Calculated properties

K2Ba3Sb3 (P63/mcm)
functional: r2SCAN+rVV10
shear modulus: 10 GPa
Young modulus: 26 GPa